First-principles data

Calculations on the (100) surface of SrMgSn (Pnma) (4.0 Å film) with r2SCAN+rVV10 (remark: doubtful: it includes the strain energy of another functional's geometry) yield a surface energy γ of 0.95 J/m2. With HSE06, we obtain for the (100) surface of Ag2TlAsS4 (I222) (10.0 Å film) (remark: doubtful) a surface energy γ of 0.14 J/m2. Calculations on the (010) ordered Hf0.25Ti1.75N surface (Imm2, #44) (10.4 Å film) with r2SCAN+SOC (remark: doubtful: it includes the strain energy of another functional's geometry) yield a surface energy γ of 2.48 J/m2. Calculations on the (100) Cs2PbCl2At2 surface (I4/mmm, #139) (11.3 Å film) with r²SCAN yield a surface energy γ of 0.14 J/m2.